First-principles data

DFT-LDA predicts that the (001) surface of Fe2Ir (C2/m) (17.5 Å film) has a DOS within ~0.2 eV of EF of 1.237 states/eV per atom, a spin polarization ratio near the Fermi energy of -6.90 % and a largest atomic spin magnetic moment of 2.724 Bohr magnetons.